We ran GGA-PBEsol on the band of the rock of CH3 bonded to Si (the 2nd highest in wavenumber of 3 such; one mode per cell) at the reacting site before the step O-H* + HfCl4 → O-HfCl3* + HCl on SiO2(101) (α-cristobalite) terminated by 2.4 OH and 2.4 trimethylsilyloxy groups per nm² (1.6 nm² cell) (remark: not checked against measurements; one of several forms of this termination; less sure, as it couples to atoms that were held; rough, from few k-points) and found that its in-plane IR intensity per cell (x + y) is 0.9 km/mol. We ran rev-vdW-DF2 on the band of the antisymmetric C-H stretch of CH3 bonded to Pt (6 modes per cell) at the reacting site after the step Pt(MeCp)Me3 → C9H15Pt* + H* (Pt(MeCp)Me3 dissociates at a C-H bond of the ring's methyl) on clean Ru(0001) (1.0 nm² cell) (remark: not checked against measurements; the product may have lower forms) and found that its out-of-plane IR intensity per cell is 40 km/mol. We ran GGA-PBEsol on the band of the antisymmetric C-H stretch of CH3 bonded to N (the highest in wavenumber of 3 such; 2 modes per cell) at the reacting site after the step Hf(NMe2)4 → Hf(NMe2)3* + NMe2* on pristine GaN(10-10) (1.0 nm² cell) (remark: not checked against measurements; the product may have lower forms; rough, from few k-points) and found that its in-plane IR intensity per cell (x + y) is 33 km/mol. When the band of the antisymmetric deformation of CH3 bonded to C (mixed with the scissor of CH2 bonded to C and N; 2 modes per cell) at the reacting site after the step N-Hf(NH2)(NEtMe)2* + NH3 → N-Hf(NH2)2(NEtMe)* + HNEtMe (earlier: Hf(NEtMe)4 binds at N-H and loses NEtMe as HNEtMe, then NH3 replaces the grafted group's NEtMe with NH2, releasing HNEtMe) on β-Si3N4(0001) functionalized with NH2 at 6.0/nm² and NH at 6.0/nm² (1.5 nm² cell) is calculated with rev-vdW-DF2 (remark: not checked against measurements; the product may have lower forms), the out-of-plane IR intensity per cell is 3.7 km/mol. When the band of the Si-C stretch of CH3 bonded to Mg and Si (mixed with the symmetric Si-C stretch of CH3 bonded to Si; one mode per cell) at the reacting site after the step SiMe3(NMe2) → SiMe3* + NMe2* on pristine MgO(100) (1.4 nm² cell) is calculated with rev-vdW-DF2 (remark: not checked against measurements; the product may have lower forms), the out-of-plane IR intensity per cell is 5.6 km/mol. When the band of the rock of CH3 bonded to O (4 modes per cell) at the reacting site after the step Si-H* + SiPh(OMe)3 → Si-SiPh(OMe)2* + MeOH on 2×1-reconstructed (100) face of silicon with one hydrogen atom chemisorbed on every dimer atom (1.2 nm² cell) is calculated with GGA-PBEsol (remark: not checked against measurements; the product may have lower forms; rough, from few k-points), the in-plane IR intensity per cell (x + y) is 270 km/mol. We ran rev-vdW-DF2 on the band of the rock of CH3 bonded to N (mixed with the antisymmetric N-C stretch of CH3 bonded to N; the 4th highest in wavenumber of 4 such; one mode per cell) at the reacting site after the step SiMe3(NMe2) → SiMe3* + NMe2* on O/Mo(110) (2×1), 0.5 ML in threefold hollow sites (1.1 nm² cell) (remark: not checked against measurements; the product may have lower forms) and found that its out-of-plane IR intensity per cell is 0.1 km/mol. When the band of the symmetric C-H stretch of CH3 bonded to N (2 modes per cell) at the reacting site after the step SiMe3(NMe2) → SiMe3* + NMe2* on clean Au(111) (1.2 nm² cell) is calculated with rev-vdW-DF2 (remark: not checked against measurements; the real surface's full reconstruction is left out; the product may have lower forms), the out-of-plane IR intensity per cell is 32 km/mol. When the band of the antisymmetric deformation of CH3 bonded to Pt (6 modes per cell) at the reacting site after the step Pt(MeCp)Me3 → C9H15Pt* + H* (Pt(MeCp)Me3 dissociates at a C-H bond of the ring's methyl) on clean Ir(111) (1.0 nm² cell) is calculated with rev-vdW-DF2 (remark: not checked against measurements; the product may have lower forms), the out-of-plane IR intensity per cell is 5.2 km/mol. We ran rev-vdW-DF2 on the band of the Ga-O stretch of OH bonded to Ga (one mode per cell) at the reacting site before the step O-H* + O-SiH2(NHtBu)* → (O)2SiH2* + tBuNH2 (earlier: SiH2(NHtBu)2 binds at O-H and loses NHtBu as tBuNH2) on amorphous InGaZnO4 with 6.9 OH per nm² (1.2 nm² cell) (remark: not checked against measurements; one small patch, and a learned potential made the glass) and found that its out-of-plane IR intensity per cell is 7.6 km/mol. We ran r2SCAN+rVV10 on the band of the Zr-F stretch of F bonded to two Zr (mixed with the antisymmetric Zr-F stretch of F bonded to three Zr; the higher in wavenumber of 2 such; 8 modes per cell) on fluorinated monoclinic ZrO2(-111), with 18.0 F per nm² (1.3 nm² cell) (remark: not checked against measurements; less sure, as it couples to atoms that were held) and found that its out-of-plane IR intensity per cell is 63 km/mol. We ran rev-vdW-DF2 on the band of the wag of BH2 bonded to two Ge (one mode per cell) at the reacting site after the step BH3(g) → BH2* + H* (at the two atoms of one dimer (bare Ge and bare Ge)) on clean Ge(001)-2×1 (2.6 nm² cell) (remark: not checked against measurements; other bonds also changed, which the equation doesn't show; the product may have lower forms) and found that its out-of-plane IR intensity per cell is 0.4 km/mol.